We ran r2SCAN+rVV10 on the clean Cu(111) surface after uptake of 6.1 N atoms/nm² (0.66 nm² supercell) (remark: a rebuilt layer, which a real surface needn't reach) and found that its N_broken (back bonds, per cell) is 14.